DFT results

lead dioxide (Pnma, #62), Li at the Pb position (LiPb), 1 in every 8 substituted by r2SCAN meta-GGA (remark: doubtful) -> energy of substitution 4.4 eV